DFT results

compound	method	remark	log10 k_des (s⁻¹) at 200 °C	log10 k_des (s⁻¹) at 300 °C	log10 k_des (s⁻¹) at 400 °C
HI adsorbed on the Mo (110) facet	detailed balance with unit sticking on rev-vdW-DF2	this method missed its lab check on binding energies; some starts fell apart, so it may be short-lived	5.8	7.4	8.5